PBE+D3(BJ) run on GaIn5Se6 in No. 8 finished: effective mass of electrons = 0.07 m_0
r2SCAN run on RuNiSi2 in P21, (100) surface, 4.6 Å film finished: average nearest-neighbor distance ⟨dNN⟩ = 2.306 Å, geometric slab thickness excluding atomic radii = 3.341 Å, minimum nearest-neighbour distance = 2.305 Å
PBEsol run on MoSi in No. 198, Bi atom occupying a Si lattice site, doped with 25% bismuth finished: density of electronic states g(E) within roughly 0.4 eV on either side of the Fermi level = 0.604 states/eV per atom
PBE run on ordered Hf0.5Zr0.5Mo1.5W0.5 in No. 160 finished: formation energy from the elements = -0.15 eV/atom